Simulation summary

When tetragonal Sr3Mg4 (space group I4/mmm, No. 139) is calculated with r²SCAN, the interband ε2 (3 eV) is 3.2 and the interband ε2 (5 eV) is 1.7.
We ran r²SCAN on tetragonal ScHfZnAl (space group P4mm, No. 99) and found that its states at the Fermi level is 0.35 per eV per atom.
We ran r²SCAN+U shifted to the HSE06 gap on Ti2WO6 (space group C2/m) and found that its calculated onset above band gap is 0.75 eV, its onset of direct absorption at 10 per μm is 1.45 eV, its direct absorption at 589 nm is 9.9 per μm and its efficiency of an ideal solar cell 0.5 μm thick by direct absorption is 1.2 %.
When HfTiO4 (space group I-4m2) is calculated with r²SCAN, the mean electron effective mass is 0.94 m_e.
We ran HSE06 on monoclinic MgV8O20 (space group Pm, No. 6) and found that its calculated least direct gap is 1.50 eV.
We ran r²SCAN on Zr3Mn3Ge2Si (space group P-62m) and found that its absorption of a small sphere in water (400 to 700 nm) is 14 μm²/μm³ and its absorption of a small sphere in water (700 to 1350 nm) is 4.6 μm²/μm³.
We ran r²SCAN+rVV10 on monoclinic ScIn4Cl7 (space group C2/m, No. 12) and found that its mean Bader basin volume (Sc) is 9.6 Å³, its mean Bader basin volume (In) is 29.6 Å³ and its mean Bader basin volume (Cl) is 30.6 Å³.
We ran HSE06 on monoclinic BaV2MoO8 (space group C2/m, No. 12) and found that its calculated least direct gap is 1.48 eV.
When tetragonal K2LiBe2F7 (space group P-421m, No. 113) is calculated with r²SCAN, the electron mass (in the ab plane) is 0.64 m_e and the electron mass (along c) is 0.67 m_e.
We ran r²SCAN on rhombohedral Y2Mg17 (space group R-3m, No. 166) and found that its field gradient Vzz (Y) is 0.80 ×10²¹ V/m² and its field gradient's asymmetry (Y) is 0.00.
When RbB6 (space group Pm-3m) is calculated with r²SCAN, the permittivity at 633 nm (ε1) is -0.28 and the permittivity at 633 nm (ε2) is 0.36.
When rhombohedral Li2TlCeBr6 (space group R3, No. 146) is calculated with r²SCAN+U, the energy above hull is 50 meV/atom and the density is 4.55 g/cm³.